Computed values

A neutral Ga-on-Ag antisite in AgInGa₂ [P4/mmm, #123] (32 atoms/cell) was studied in LDA, where its D(E) averaged from about 0.4 eV below to about 0.4 eV above E_F equals 0.369 states/eV per atom.
Pt₃Ag [R3̄m, #166] was studied in HSE06, where its D(E) averaged from about 0.2 eV below to about 0.2 eV above E_F equals 0.752 states/eV per atom and its average electron speed at the Fermi level equals 5.839 10⁵ m/s.
CaCu₄Zn₄(100) [I4/m, #87] (8.2 Å slab) was studied in r2SCAN, where its average distance from each atom to its closest neighbor equals 2.514 Å, its film thickness measured between the outermost atomic centers equals 6.936 Å and its minimum interatomic distance equals 2.393 Å.
ZnCd₅Be₂S₄Te₄ [Cm, #8] was studied in r2SCAN, where its harmonic mean of the directional hole effective masses equals 0.308 m_0 and its ΔE_mix vs. Pm Cd₃BeS₂Te₂ and Pm Zn₃BeS₂Te₂ equals -9.914 meV atom⁻¹.